DFT results

We ran r2SCAN on Nb5TcO15 (space group Cc) and found that its crystal density is 5.32 g/cm3, its E_compound − E_competing phases is 15 meV/atom and its cohesive energy (E_coh) is 6.51 eV atom⁻¹.
We ran r2SCAN on BaLaSbO5 (space group P21) and found that its formation enthalpy is -2.75 eV atom⁻¹.
We ran r2SCAN+rVV10 on LaRuF7 (space group P21/c) and found that its formation enthalpy is -3.10 eV atom⁻¹.
When HfRu2Se6 (space group C2/m) is calculated with r2SCAN+rVV10, the crystal density is 7.12 g/cm3, the E_compound − E_competing phases is 169 meV/atom and the cohesive energy (E_coh) is 4.74 eV atom⁻¹.
When ZnInTe (space group Pm) is calculated with r2SCAN+rVV10, the net spin moment is 0.00 μB/atom.
When BaPtCd (space group F-43m) is calculated with r2SCAN+rVV10 (remark: the crystal is unstable), the decomposition energy for loss of solid cadmium is -0.23 eV per Cd atom.
When FeInIrS5 (space group P2/m) is calculated with r2SCAN+rVV10, the net spin moment is 0.00 μB/atom.
We ran PET-MAD, harmonic, on a structure that the potential relaxed and DFT didn't on BiZn2RhO5 (space group Cmcm) and found that its lowest zone-center optical phonon frequency (MLIP, imaginary shown as negative) is 18 cm-1, its MLIP highest zone-center phonon frequency without the non-analytical correction is 597 cm-1, its phonon ω_min over cell-doubling q (ML potential, < 0 if imaginary) is 9 cm-1, its largest imaginary phonon frequency from a machine-learning potential (given as negative, 0 if none) is 0 cm-1, its highest phonon wavenumber calculated with a machine-learning force field is 601 cm-1 and its average phonon frequency from a machine-learning interatomic potential is 318 cm-1.
We ran HSE06 on LiFeAlH6 (space group P31c) and found that its computed minimum direct band gap is 3.52 eV.
We ran r2SCAN on Ti6CrFe5N2 (space group Imma) and found that its bulk modulus B0 is 175 GPa.
When Cu2BeGeSe4 (space group I-4) is calculated with HSE06, the computed minimum direct band gap is 1.49 eV.
When VRu3Si2 (space group Cmcm) is calculated with r2SCAN, the bulk modulus B0 is 276 GPa.
In experiments on Bi2O3 (β, tetragonal, P-421c), the band gap is 2.58 eV. When Bi2O3 (space group P212121) is calculated with HSE06, the computed minimum direct band gap is 3.32 eV.
When Cr2FeP3 (space group Pnma) is calculated with r2SCAN, the cell volume per atom is 12.6 Å^3/atom.
We ran r2SCAN+rVV10 on RhAs4 (space group R-3m) and found that its crystal density is 7.13 g/cm3, its E_compound − E_competing phases is 310 meV/atom, its cohesive energy (E_coh) is 3.70 eV atom⁻¹ and its total DOS at the Fermi energy is 0.43 per eV per atom.
When NaBa3Sr6Gd3PtTe12 (space group P1) is calculated with r2SCAN, the cell volume per atom is 36.9 Å^3/atom.
When MgSb4Te4 (space group R3m) is calculated with r2SCAN+rVV10, the formation enthalpy is -0.23 eV atom⁻¹.
When Cu2HgRuSe4 (space group P21) is calculated with PET-MAD, harmonic, on a structure that the potential relaxed and DFT didn't, the lowest zone-center optical phonon frequency (MLIP, imaginary shown as negative) is 10 cm-1, the MLIP highest zone-center phonon frequency without the non-analytical correction is 293 cm-1, the phonon ω_min over cell-doubling q (ML potential, < 0 if imaginary) is 6 cm-1, the largest imaginary phonon frequency from a machine-learning potential (given as negative, 0 if none) is 0 cm-1, the highest phonon wavenumber calculated with a machine-learning force field is 293 cm-1 and the average phonon frequency from a machine-learning interatomic potential is 144 cm-1.
When Pd5Ag2Si3 (space group P-1) is calculated with r2SCAN, the cell volume per atom is 14.9 Å^3/atom.
We ran HSE06 on ThTe2 (space group P4212) and found that its computed bandgap energy is 1.02 eV.
When Fe3Sn7 (space group Im-3m) is calculated with r2SCAN, the crystal density is 7.90 g/cm3, the cohesive energy (E_coh) is 3.45 eV atom⁻¹ and the total DOS at the Fermi energy is 0.624 per eV per atom.
We ran r2SCAN on LaScHfO5 (space group I4/mmm) and found that its formation enthalpy is -3.71 eV atom⁻¹.
We ran r2SCAN on Ta13Sn3 (space group Pmmm) and found that its formation enthalpy is -0.09 eV atom⁻¹.
When NiPdCu (space group I4mm) is calculated with r2SCAN (remark: the magnetic order is undecided), the net spin moment is 0.31 μB/atom.